First-principles data

gas-phase ion-pair formation e⁻ + Hf(MeCp)2(OMe) → Hf(MeCp)2⁺ + OCH3⁻ + e⁻ by PBE0-D3(BJ)//ωB97X-D3(BJ) (remark: not checked against measurements) => reaction threshold energy from thermochemistry at 0 K 8.62 eV
gas-phase ion-pair process e⁻ + SiH3(SH) → SiH3⁺ + SH⁻ + e⁻ by CCSD(T)//ωB97X-D3(BJ) (remark: not checked against measurements) => reaction threshold energy from thermochemistry at 0 K 9.54 eV
electron-impact cracking of GeH3(CF3) gas to GeH3⁺ + CF3 + 2e⁻ by PBE0-D3(BJ)//ωB97X-D3(BJ) (remark: not checked against measurements) => reaction threshold energy from thermochemistry at 0 K 11.12 eV
the gas-phase dissociative electron attachment e⁻ + GeCl2(C2H4) → GeCl2⁻ + C2H4 by B2GP-PLYP-D3(BJ)//ωB97X-D3(BJ) (remark: not checked against measurements) => reaction threshold energy from thermochemistry at 0 K -1.13 eV
gas-phase dissociative electron attachment e⁻ + GeH2Me2 → GeHMe2 + H⁻ by ωB97M-V//ωB97X-D3(BJ) (remark: not checked against measurements) => reaction threshold energy from thermochemistry at 0 K 2.83 eV
the gas-phase dissociative ionization e⁻ + FeBr2(CO) → FeBr2⁺ + CO + 2 e⁻ by PBE0-D3(BJ)//ωB97X-D3(BJ) (remark: not checked against measurements) => reaction threshold energy from thermochemistry at 0 K 10.27 eV
gas-phase dissociative ionization e⁻ + OiPr → iPr + O⁺ + 2 e⁻, parent molecule: isopropoxyl radical by ωB97M-V//ωB97X-D3(BJ) (remark: not checked against measurements; unsure, as CCSD(T) disagrees) => reaction threshold energy from thermochemistry at 0 K 17.75 eV
gas-phase dissociative electron attachment e⁻ + AsMe2(NCO) → AsMe2 + NCO⁻ by CCSD(T)//ωB97X-D3(BJ) (remark: not checked against measurements) => reaction threshold energy from thermochemistry at 0 K -0.04 eV
the gas-phase dissociative electron attachment e⁻ + HfCl3(NHtBu) → HfCl2(NHtBu) + Cl⁻ by B2GP-PLYP-D3(BJ)//ωB97X-D3(BJ) (remark: not checked against measurements) => reaction threshold energy from thermochemistry at 0 K 1.86 eV
electron-impact ion-pair formation of Bi⁺ and H⁻ from gas-phase BiH by r2SCAN-D4//ωB97X-D3(BJ) (remark: not checked against measurements; an atom's spin-orbit lowering may be too small) => reaction threshold energy from thermochemistry at 0 K 9.02 eV
ion-pair dissociation of gaseous P(NH2) into P⁺ and NH2⁻ by electron impact by B2GP-PLYP-D3(BJ)//ωB97X-D3(BJ) (remark: not checked against measurements; a ground state's spin is unsure) => reaction threshold energy from thermochemistry at 0 K 12.77 eV
the gas-phase dissociative ionization e⁻ + IrHCl2 → IrCl2⁺ + H + 2 e⁻ by ωB97M-V//ωB97X-D3(BJ) (remark: not checked against measurements) => reaction threshold energy from thermochemistry at 0 K 12.69 eV
gas-phase ion-pair process e⁻ + AlCl(OH)2 → AlCl(OH)⁺ + OH⁻ + e⁻ by r2SCAN-D4//ωB97X-D3(BJ) (remark: not checked against measurements) => reaction threshold energy from thermochemistry at 0 K 11.34 eV
gas-phase dissociative electron attachment e⁻ + SiH2(SMe) → SiH(SMe) + H⁻ by PBE0-D3(BJ)//ωB97X-D3(BJ) (remark: not checked against measurements) => reaction threshold energy from thermochemistry at 0 K 1.70 eV
dissociative ionization of gaseous ReO2F into ReOF + O⁺ + 2 e⁻ by electron impact by B2GP-PLYP-D3(BJ)//ωB97X-D3(BJ) (remark: not checked against measurements) => reaction threshold energy from thermochemistry at 0 K 20.80 eV
the gas-phase dissociative electron attachment e⁻ + SnMe3F → SnMe2F⁻ + CH3 by r2SCAN-D4//ωB97X-D3(BJ) (remark: not checked against measurements) => reaction threshold energy from thermochemistry at 0 K 0.65 eV
F⁻ formation from gas-phase BiF by electron attachment with loss of atomic Bi by B2GP-PLYP-D3(BJ)//ωB97X-D3(BJ) (remark: not checked against measurements) => reaction threshold energy from thermochemistry at 0 K 0.56 eV
dissociative electron attachment to gas-phase AuBr2 yielding AuBr⁻ + Br by ωB97M-V//ωB97X-D3(BJ) (remark: not checked against measurements) => reaction threshold energy from thermochemistry at 0 K -0.09 eV
the gas-phase dissociative ionization e⁻ + MoCp(OH) → Mo(OH) + Cp⁺ + 2 e⁻ by B2GP-PLYP-D3(BJ)//ωB97X-D3(BJ) (remark: not checked against measurements) => reaction threshold energy from thermochemistry at 0 K 12.54 eV
the gas-phase dissociative ionization e⁻ + HfCp(NMe2)2 → Hf(NMe2)2 + Cp⁺ + 2 e⁻ by B2GP-PLYP-D3(BJ)//ωB97X-D3(BJ) (remark: not checked against measurements) => reaction threshold energy from thermochemistry at 0 K 12.50 eV
the gas-phase dissociative electron attachment e⁻ + Hf(NEtMe)2 → Hf(NEtMe) + NEtMe⁻ by B2GP-PLYP-D3(BJ)//ωB97X-D3(BJ) (remark: not checked against measurements) => reaction threshold energy from thermochemistry at 0 K 3.38 eV
gas-phase dissociative ionization e⁻ + AlHEt2 → AlHEt + C2H5⁺ + 2 e⁻ by r2SCAN-D4//ωB97X-D3(BJ) (remark: not checked against measurements) => reaction threshold energy from thermochemistry at 0 K 11.23 eV
gas-phase dissociative electron attachment e⁻ + RuCpH(CO)2 → RuH(CO)2 + Cp⁻ by r2SCAN-D4//ωB97X-D3(BJ) (remark: not checked against measurements) => reaction threshold energy from thermochemistry at 0 K 2.80 eV
the gas-phase dissociative electron attachment e⁻ + GaFI → GaF + I⁻ by B2GP-PLYP-D3(BJ)//ωB97X-D3(BJ) (remark: not checked against measurements) => reaction threshold energy from thermochemistry at 0 K -2.11 eV
electron-attachment-induced fragmentation of gaseous Pt(O2CH) into O2CH⁻ and a neutral platinum atom by B2GP-PLYP-D3(BJ)//ωB97X-D3(BJ) (remark: not checked against measurements; a ground state's spin is unsure) => reaction threshold energy from thermochemistry at 0 K -0.47 eV
gas-phase dissociative ionization e⁻ + EtCOMe → CH3CO⁺ + C2H5 + 2 e⁻, parent molecule: 2-butanone by B2GP-PLYP-D3(BJ)//ωB97X-D3(BJ) (remark: this method's mean absolute error is over its lab check's limit) => reaction threshold energy from thermochemistry at 0 K 10.34 eV
gas-phase dissociative ionization e⁻ + Fe(dmbd)(CO)2 → Fe(CO)2⁺ + dmbd + 2 e⁻, dmbd: 2,3-dimethylbutadiene by r2SCAN-D4//ωB97X-D3(BJ) (remark: not checked against measurements; a ground state's spin is unsure) => reaction threshold energy from thermochemistry at 0 K 9.31 eV
dissociative electron capture by (CF3CO)2O in the gas phase giving CF3CO2 + CF3CO⁻, parent molecule: trifluoroacetic anhydride by r2SCAN-D4//ωB97X-D3(BJ) (remark: not checked against measurements) => reaction threshold energy from thermochemistry at 0 K 2.14 eV
the gas-phase ion-pair formation e⁻ + MoMeF → MoMe⁺ + F⁻ + e⁻ by B2GP-PLYP-D3(BJ)//ωB97X-D3(BJ) (remark: not checked against measurements) => reaction threshold energy from thermochemistry at 0 K 9.07 eV
gas-phase ion-pair formation e⁻ + Hf(NMe2)3(OEt) → Hf(NMe2)3⁺ + OEt⁻ + e⁻ by ωB97M-V//ωB97X-D3(BJ) (remark: not checked against measurements) => reaction threshold energy from thermochemistry at 0 K 8.97 eV
gas-phase ion-pair dissociation e⁻ + SiF2Br → SiF2⁺ + Br⁻ + e⁻ by ωB97M-V//ωB97X-D3(BJ) (remark: not checked against measurements) => reaction threshold energy from thermochemistry at 0 K 9.25 eV
the gas-phase dissociative ionization e⁻ + CBrI3 → CBrI2⁺ + I + 2 e⁻ by ωB97M-V//ωB97X-D3(BJ) => reaction threshold energy from thermochemistry at 0 K 9.17 eV